compound & space group & case & method & remark & result \\
\hline
c-silicon & - & substitutional Ni atom (Ni_{Si}), net charge: -1, unpaired electrons: 1 & DFT-r2SCAN & rough, as its electronic state depends on the k-points; sensitive to a small gap between the defect's levels & smallest eigenvalue of the on-site force-constant matrix of Ni 9.4 eV/Å²; intermediate principal value of the onsite force-constant tensor Φ_ii of the nickel atom 11.0 eV/Å²; largest eigenvalue of the on-site force-constant matrix of Ni 15.3 eV/Å² \\
amorphous Ga-Zn oxide (Ga:Zn = 1:2) & - & O atom (bonded to 2 Ga and 1 Zn; 2.78 Å from the defect) at interstitial H (charge -1; as H on metal; nearest metals Ga at 1.6 Å, Zn at 1.7 Å, Zn at 2.8 Å, Ga at 3.1 Å and Zn at 3.4 Å) & HSE06 on r²SCAN geometries & such values missed their lab check; a learned potential made the glass; usually not the lowest form at this charge; includes a lasting rearrangement of the glass & ¹⁷O NMR quadrupolar coupling parameter C_Q 5.33 MHz \\
germanium (Ge) & Fd-3m, No. 227 & ordered alloy with C on 1 of 16 Ge sites, cell formula Ge15C, SG F-43m, charge 0, tensile axis [111], other σ_ij = 0 & DFT-r2SCAN & - & strain energy at 15% tensile strain 158.5 meV atom⁻¹; strain energy at 17.5% tensile strain 196.1 meV atom⁻¹; strain energy at 20% tensile strain 233.3 meV atom⁻¹ \\
C-type yttrium oxide & - & vacancy–H complex (Vac_{Y}–H_{i}), charge -2, C1 symmetry, local vibrational mode: the highest of 3 found about its light atoms, mainly a stretch of O-H & DFT-r2SCAN & - & kinetic energy distribution (KED) fraction for the H atom in the defect 0.94; mode kinetic energy fraction on O at 0.97 Å from the defect's H 0.06; displacement angle θ relative to ⟨111⟩ (defect H) 10 ° \\
missing oxygen atom in amorphous In-Ga-Sn oxide with In, Ga and Sn in the atomic ratio 4:1:1 & - & average of 4 sites, O surrounded by 3 In + 1 Sn & DFT-HSE06 & a learned potential made the glass; not checked against measurements & lowest single-hop migration barrier of the vacancy in charge state +2 0.53 eV \\
fluorinated monoclinic HfO2(001), with 7.6 bridging F per nm², after adsorbing 1.9 HF per nm² & - & removal of one surface atom as HfF4(g), 1.05 nm² cell & RPBE//r²SCAN+rVV10 & not checked against measurements; an upper bound; the starting surface has a lower form & removal energy at the easiest site found, with any ligands taken from the surface 2.35 eV \\
Rh_Mo defect 4.6 Å beneath the Si-terminated hexagonal MoSi2(10-11) surface & - & - & rev-vdW-DF2 & - & perpendicular height of rhodium measured from the outermost atoms of the clean surface -4.65 Å; Rh displacement from the ideal lattice site 0.10 Å; Rh–Si NN distance 2.54 Å; Rh–Mo NN distance 3.10 Å; QTAIM charge of Rh -0.71 e; maximum atomic displacement d_max in the host 0.13 Å \\
γ-InSe (R3m) with Cd on 3.12% of the In sites (5.3×10²⁰ cm⁻³) & - & bulk layered crystal, periodic array of neutral dopants, site beside 3 Se and 1 In (in its layer's lower half, along z), at the undoped r2SCAN+rVV10 lattice, site symmetry 3m, no spin-orbit coupling & HSE06 on r²SCAN+rVV10 geometries & this method missed its lab check; another form is close in energy, and other methods may prefer it & c-axis optical mass m*_opt (undoped host, rigid bands, same hole concentration) 0.240 m₀; m_opt,⊥c of the pristine host under rigid-band hole doping to the same carrier concentration 1.33 m₀ \\
w-aluminum nitride & - & Mn atom occupying an Al lattice site (Mn_{Al}), net charge +1, electron spin 3/2, roughly Cs local symmetry & DFT-HSE06 & - & N↑ − N↓ summed over all Al atoms 0.09 electrons; N↑ − N↓ summed over all Mn atoms 3.06 electrons; N↑ − N↓ summed over all N atoms -0.14 electrons \\
α-cristobalite SiO2(101) with 4.9 Q³ silanols/nm² & - & C atom (in C5H14OSbSiTe; bonded to 3 H and C) of the adsorbed product of the step O-Sb(OEt)2* + Te(SiMe3)2 → O-Sb(OEt)(Te(SiMe3))* + SiMe3(OEt) (earlier: Sb(OEt)3 binds at O-H and loses OEt as EtOH), adsorbed at a surface density of 0.61 × 10¹⁴ per cm² & PBEsol ΔSCF on r²SCAN+rVV10 geometries & not checked against measurements; the product may have lower forms; less sure, as electrons probably drifted into a level that the hole pulls down & core-level C 1s binding-energy shift (relative to C bonded to 3 H and C in gaseous Sb(OEt)3) -0.19 eV \\
Ti48Si12N40 in the amorphous state & - & melt-quench model & DFT-PBEsol & a learned potential made the glass & typical nearest Si–Si distance 2.39 Å; typical Si-to-nearest-N distance 2.83 Å; typical Si-to-nearest-Ti distance 2.55 Å; typical nearest N–N distance 2.67 Å; typical N-to-nearest-Ti distance 1.97 Å; typical nearest Ti–Ti distance 2.76 Å \\
a-InGaZnO4 surface at a coverage of 6.9 OH/nm² & - & band of the O-H stretch of weakly hydrogen-bonded OH bonded to Ga (one mode per cell) at the reacting site before the step O-H* + MoO2Cl2 → O-MoO2Cl* + HCl, cell area 1.2 nm² & DFT-PBEsol & not checked against measurements; one small patch, and a learned potential made the glass; rough, from few k-points & absolute IR intensity A per cell (E ∥ surface, both directions summed) 430 km/mol \\
(Ca, Hf) co-doped layered hexagonal Al0.75Sc0.25N with 8.33% Ca and 8.33% Hf on the cation sites, layers held flat & - & σ = 0, single SQS configuration, Al28Sc12Hf4Ca4N48 & DFT-PBEsol & not checked against measurements & energy referenced to the wurtzite polymorph 43.9 meV per formula unit \\
wurtzite AlN:Hf with 6.25% cation-site substitution and 2.08% of cation sites vacant for charge compensation & - & uniform switching path through layered-hexagonal, (0001) film, ε_biax = +3%, one quasirandom Al44Hf3N48 cell & DFT-r2SCAN & not checked against measurements & energy barrier to polarisation reversal, ΔE_b 171.6 meV per formula unit; ΔE between final and initial polarization states, E_final − E_initial, with dopants kept on their original sites 1.3 meV per formula unit; P_s along c (ΔP/2) 113.6 μC/cm² \\
N(CH3)2* on Al/Rh-terminated RhAl(110) precovered with 4.0 Cl*/nm² & - & surface cell area 1.01 nm² & optB88-vdW//rev-vdW-DF2 & the same calculation in rev-vdW-DF2 missed its lab check on clean surfaces; the layer rearranges into a higher form than its reference, and a lower one may exist & energy of formation from CH4(g), NH3(g) and H2(g) 1.33 eV; change in adsorbate binding energy from the clean surface (positive = weakened, negative = strengthened) 0.05 eV \\
rock-salt tantalum carbide & Fm-3m, No. 225 & diffusion of Ta-site Nb via Ta vacancies, path: the lowest for long-range travel & DFT-PBEsol & a rival form or path lies close; not checked against measurements & pressure derivative of the migration barrier, dE_m/dP 6.7 Å^3; strain derivative of the migration barrier for biaxial strain in the (001) plane (tensile positive), minimum over orientations -466 meV/%; dE_m/dε for in-plane biaxial strain, (001) plane (ε > 0 in tension, max. over orientations) -128 meV/%; (∂E_m/∂ε)_min over orientations, uniaxial stress along [100], tension positive -201 meV/%; highest change in migration barrier per unit tensile strain over all orientations, uniaxial stress along [100] 90 meV/% \\
hexagonal lanthanum oxide & - & F–Ge complex (F_{O}–Ge_{La}), charge -1, spin 1/2, on the O site with 4 La at a mean 2.39 Å, about C1 symmetry, nucleus: O with 5 La at 2.39 to 2.85 Å, 3.44 Å from the atom with the most spin & DD-PBE0 on HSE06 geometries & this charge is never the stable one & ¹⁷O isotropic hyperfine coupling constant -9.02 MHz; uniaxial hyperfine constant b of the oxygen-17 nucleus (A∥ = a + 2b) -2.25 MHz; C_Q(¹⁷O) 1.52 MHz; net spin within the atom's Voronoi cell 0.023 electrons \\
a bilayer of GaSe-type Ga2SeTe (Te-Ga-Ga-Se from the bottom) on ZrSe2 in AbC BccB stacking & - & sites lettered from the bottom, anions in capitals, strained to a common lattice & HSE06 on r²SCAN+rVV10 geometries & not checked against measurements & Γ-point valence band edge referenced to the upper vacuum level -5.649 eV; layer 1 contribution to the VBM (layers counted from the bottom) 0.00 %; layer 2 contribution to the VBM (layers counted from the bottom) 100 %; E_CBM(M) − E_vac (top side) -5.246 eV; fraction of the CBM state localized on layer 1 from the bottom 99 %; fraction of the CBM state localized on layer 2 from the bottom 1 % \\
cubic gallium arsenide & - & Ga–Si complex (Ga_{As}–Si_{As}), charge 0, spin 1/2, about C1 symmetry, nucleus: As with 4 Ga at 2.46 to 2.48 Å, 3.82 Å from the atom with the most spin & DFT-HSE06 & sensitive to the k-mesh & ⁷⁵As nuclear quadrupole coupling constant 27.2 MHz; electric field gradient asymmetry parameter 0.36; net spin within the atom's Voronoi cell 0.038 electrons; s contribution to the site's PAW-sphere spin magnetisation 0.001 electrons; spin-up minus spin-down p occupation in the atom's PAW sphere 0.020 electrons; atomic d spin population ρ_d (PAW sphere) 0.001 electrons \\
the reaction AlCl3* → AlCl2* + Cl* on Al-terminated γ-TiAl(110) precovered with 3.7 CH3CH(CH3)O per nm² & - & 1.37 nm² cell & RPBE//rev-vdW-DF2 & the layer rearranges into a higher form than its reference, and a lower one may exist; an adsorbed state may be short-lived; the search may have missed a lower arrangement of the layer; no saddle, as the path falls straight to the products; the reactant is unbound in this method, so this means little & forward barrier on the proposed reaction coordinate, measured from the adsorbed reactant 0.36 eV \\
hydrolysis of the In–N bond in the InN cluster model In(OH)2(H2O)-NHIn(OH)2(H2O) by H2O in aqueous solution & - & hydrolysis in pure water, 3 additional explicit water molecules & ωB97M-V/SMD//B3LYP-D4 & this method missed its lab check; the metal has fewer neighbors than in many solids, so may react far more easily than its film; the metal may hold too few waters; ωB97M-V's barriers on metals are below measured ones; forms with a further bridge, which can be much lower, were left out & Gibbs free energy of activation ΔG‡ at 25 °C for the greatest climb from the reactants or any previously reached minimum 56.3 kJ mol⁻¹; lg(k/s⁻¹) per bond from Eyring theory in pure H2O at 25 °C 2.9 \\
interstitial O in amorphous In-Ga-Zn oxide (In:Ga:Zn = 10:1:1) & - & at a site where it rests at charge 0 as a peroxide ion, with O bonded to In at 2.12 Å, Ga at 2.15 Å, and O bonded to In at 2.17 Å, In at 2.18 Å & HSE06 (relaxed in HSE06) & a learned potential made the glass; not checked against measurements, and a related check on crystals missed; one site in one model; includes a lasting rearrangement of the glass; a lower form of another sort isn't counted & effective two-electron correlation energy (U_eff) -0.75 eV \\
lutetium atom replacing tungsten in a free-standing 2H-WSe2 monolayer & - & - & rev-vdW-DF2 & such values missed their lab check & transition level ε(1-/2-) measured from the VBM 1.51 eV; transition level ε(1-/2-) measured down from the CBM 0.09 eV; Fermi-level position of the -1/-2 charge-state transition, with the vacuum level as zero -3.80 eV \\
hydroxylated α-Al2O3(0001), with 5.1 terminal OH and 5.1 bridging OH per nm² & - & C atom (in C9H24HfN3; bonded to 3 H and N; one of 3 alike) of the adsorbed product of the step O-H* + Hf(NEtMe)4 → O-Hf(NEtMe)3* + HNEtMe, coverage 0.73 per nm² & PBEsol ΔSCF on r²SCAN+rVV10 geometries & not checked against measurements; the product may have lower forms & core-level C 1s binding-energy shift relative to C bonded to 3 H and N in gaseous Hf(NEtMe)4, a mean over 4 such atoms -0.48 eV \\